formula; symmetry; case; functional; remark; dopant segregation energy at the site closest to the fault plane, taken from the side of the polar fault with the lower dopant energy, negative values meaning segregation is favored [eV]
cadmium(II) telluride; F-43m, no. 216; Sc on Cd's site at the intrinsic stacking fault on (111), charge state +1; r²SCAN; not checked against measurements; -0.021